DFT results

[DFT-r2SCAN] NiAl (Pm-3m), under a constant hydrostatic tension of 2 GPa, in tension along [111], other stresses relaxed, stress and strain counted from the hydrostatic state: distance between the Ni-Al neighbours that the load stretches most (at 0% tensile strain) = 2.487 Å, distance between the Ni-Al neighbours that the load stretches most (at 1% tensile strain) = 2.512 Å, distance between the Ni-Al neighbours that the load stretches most (at 2.5% tensile strain) = 2.549 Å, distance between the Ni-Al neighbours that the load stretches most (at 5% tensile strain) = 2.611 Å, distance between the Ni-Al neighbours that the load stretches most (at 7.5% tensile strain) = 2.673 Å, distance between the Ni-Al neighbours that the load stretches most (at 10% tensile strain) = 2.735 Å